Simulation summary

| Formula | Symmetry | System | Theory | Heat of formation [eV per atom] | measured |
|---|---|---|---|---|---|
| CNb2S MAX phase | P63/mmc, hexagonal | - | r2SCAN meta-GGA | -0.94 | - |
| Bi2Mg4O9 | R-3c, rhombohedral | - | r2SCAN meta-GGA | -1.84 | - |
| In2NSc6 | Fm-3m, cubic | - | r2SCAN meta-GGA | -0.83 | - |
| ScZrTiOs3 | P63mc | - | r2SCAN meta-GGA | -0.51 | - |
| Zr2W3Re | R-3m | - | r2SCAN meta-GGA | -0.23 | - |
| Al2HgMg4Te8 | I-4m2, tetragonal | - | HSEsol | -0.74 | - |
| Al2SiZr | I-4m2, tetragonal | - | r2SCAN meta-GGA | -0.46 | - |
| Be3Hf2Pt | P63/mmc, hexagonal | - | DFT (PBEsol) | -0.49 | - |
| InSnTe2 | P4/mmm, tetragonal | - | r2SCAN meta-GGA | -0.31 | - |
| HgTh6Te5 | P4/mmm | no spin | r2SCAN+rVV10 | -1.09 | - |
| BV3 | Cmcm, orthorhombic | - | r2SCAN meta-GGA | -0.45 | - |
| BeGa4GeP8SnZn | P-42m, tetragonal | - | r2SCAN meta-GGA | -0.41 | - |
| C12Ge6Ta9Ti4V5 | P3m1, trigonal | - | r2SCAN meta-GGA | -0.68 | - |
| Rb2K2Ge9 | I4mm | - | r2SCAN meta-GGA | -0.14 | - |
| CuNaO6Ta2 | P42/nmc, tetragonal | - | r2SCAN meta-GGA | -2.56 | - |
| SiWZr | P4/nmm, tetragonal | - | r2SCAN meta-GGA | -0.58 | - |
| B2C4Y | Cmcm, orthorhombic | - | DFT (PBEsol) | -0.26 | - |
| Ta8Ge | I4/mmm | - | r2SCAN meta-GGA | -0.07 | - |
| boron subphosphide | R-3m, rhombohedral | - | r2SCAN+rVV10 | -0.33 | formation enthalpy -129.7 kJ/mol (298 K, from white phosphorus; uncertainty up to 25 kcal/mol; assumed Debye temperature used, vapour equilibrium) |
| V2W2Ru | I4/mmm | - | r2SCAN meta-GGA | -0.19 | - |
| Al4IrNi8PtTi2 | Pmmm, orthorhombic | - | r2SCAN meta-GGA | -0.57 | - |
| InSbTe2Zr2 | P-4m2, tetragonal | - | r2SCAN meta-GGA | -0.81 | - |
| Ga2O7Ti2 | C2/m, monoclinic | - | r2SCAN meta-GGA | -2.74 | - |
| InN3OSn2 | R-3m, rhombohedral | - | r2SCAN meta-GGA | -0.39 | - |
| tricopper silicide | P63/mmc, hexagonal | - | r2SCAN meta-GGA | -0.05 | Cu3Si (phase not stated): formation enthalpy -13.6 kJ/mol |
| Cd2In3Sn3O12 | I213 | - | r2SCAN meta-GGA | -1.68 | - |
| Gd3MgO | Pm-3m, cubic | - | r2SCAN meta-GGA | -1.24 | - |
| KLiN6Si4 | Cm, monoclinic | - | r2SCAN meta-GGA | -1.17 | - |
| BeGe2Ti3Zr3 | P-62m, hexagonal | - | DFT (PBEsol) | -0.57 | - |
| Al6Ni3Zn | P-3m1, trigonal | - | DFT (PBEsol) | -0.45 | - |
| YCuSn | P63mc | - | r2SCAN+rVV10 | -0.70 | - |
| ScRh4Si2 | Pnma | - | r2SCAN meta-GGA | -1.03 | - |